Calculated properties

a-SiO2-TiO2-Al2O3 (22 mol% TiO2 and 4.7 mol% Al2O3, balance SiO2) | r2SCAN+rVV10 (remark: a learned potential made the glass) | vibrational specific heat (harmonic, T = 500 K) 0.931 kJ/(kg K) | vibrational specific heat (harmonic, T = 600 K) 0.988 kJ/(kg K)